Calculated properties

According to DFT-r2SCAN, HgF2 (mercury difluoride) (Pnma) has a G_VRH of 20.48 GPa, a polycrystalline Young's modulus (Hill) of 57.14 GPa, an isotropic Poisson ratio (VRH) of 0.395, a longitudinal acoustic velocity (polycrystalline average) of 3.416 km/s, a S-wave velocity of the polycrystalline material of 1.423 km/s and a Debye temperature derived from elastic moduli of 203.5 K. At the DFT (LDA) level, a sheet of GeSb2Se4 (remark: doubtful) shows an E_vac − E_CBM of 4.97 eV. At the DFT-PBEsol level, ZnMnGe (P4/nmm) (remark: not the ground state) shows a magnetization M of 0.61 μ_B/atom. According to WC, Al2TiO5 (dialuminium titanium pentaoxide) (Pnnm) (biaxial ε_∥ = +3%, (010) plane) has an electron effective mass of 2.09 m0. According to DFT-HSE06, TaSiC2 (P-4m2) (cell parameters taken from TiSiC2) has a calculated energy gap of 0.00 eV. At the PBEsol+D3 level, Ca4N2HBr (R-3m) shows a bulk elastic modulus of 61 GPa. According to DFT-HSE06, RuWO4 (I41md) (remark: doubtful: it includes the strain energy of another functional's geometry) has a ΔH_f of -1.66 eV atom⁻¹. At the DFT-HSE06 level, MgLa2O4 (Cmce) shows an average volume per atom of 13.7 A^3/atom. According to DFT-PBEsol, LaAlTiO5 (C2/c) (remark: doubtful) has an electron effective mass of 3.00 m0. At the rVV10 level, C13H6S12 (P-1) shows an electron effective mass of 2.16 m0. According to DFT (LDA), SrSiF (R-3m) has a G_VRH of 44.11 GPa, a polycrystalline Young's modulus (Hill) of 110.4 GPa, an isotropic Poisson ratio (VRH) of 0.251, a longitudinal acoustic velocity (polycrystalline average) of 5.820 km/s and a S-wave velocity of the polycrystalline material of 3.355 km/s. At the rev-vdW-DF2 level, Hf2Sn3S2Se8 (P3m1) shows an average volume per atom of 25.2 A^3/atom.